Simulation summary

C5H8Te3 (C2/c, #15)
functional: r2SCAN+rVV10
CBM effective mass: 0.88 mₑ